Simulation summary

potassium hydrosulfide (Cmcm, no. 63), As atom occupying a S lattice site, 1 in 8 by DFT (PBEsol) => energy of substitution 2.82 eV
FePt2Ni2 (R3m), (11-20) surface, 6.6 Å film by r2SCAN meta-GGA => vacuum work function 4.62 eV